Task: estimate the SevenNet-l3i5 (machine-learned potential) result for a P-for-As substitution (PAs) in LiBeAs (lithium beryllium arsenide) in P4/nmm (substitution level 1/8).
Answer: substitutional energy -0.4 eV

Task: estimate the SevenNet-l3i5+D3(BJ) (machine-learned potential) result for a Ge-for-Si substitution (GeSi) in β-Si₃N₄ in P6₃/m (substitution level 1/12).
Answer: substitutional energy 2.6 eV

Q: What does vdW-DF-cx give for a B-for-C substitution (BC) in SiCO₄ in C222₁ (substitution level 1/4) (remark: doubtful: it includes the strain energy of another functional's geometry)?
A: The substitutional energy is -2.1 eV.

Task: estimate the r2SCAN meta-GGA result for a Mg-for-Cd substitution (MgCd) in intermetallic Ti₂CdPb in Pmmm (substitution level 1/8) (remark: doubtful: it includes the strain energy of another functional's geometry).
Answer: substitutional energy 0.1 eV

Task: estimate the rVV10 result for a Sb-for-Se substitution (SbSe) (next to 3 W) in TaWS₂Se₂ in P3m1 (substitution level 1/8).
Answer: substitutional energy 2.0 eV

Q: What does PET-MAD-S 1.6 (machine-learned potential) give for an Au-for-Ag substitution (AuAg) (next to 10 Ag and 2 Al) in intermetallic AgAl in P2/m (substitution level 1/16)?
A: The substitutional energy is -0.3 eV.

Task: estimate the r2SCAN+rVV10 result for As substituting for Si (next to 2 Mo, 5 Si and 3 W) in W2MoSi6 in C2/m (1 in 30) (remark: doubtful: it includes the strain energy of another functional's geometry).
Answer: substitutional energy 1.2 eV

Task: estimate the DFT (PBEsol) result for a B-for-N substitution (BN) in TiN (titanium nitride) in I4/mmm (biaxial ε∥ = -1% on (001), doping level 1/16).
Answer: substitutional energy 2.9 eV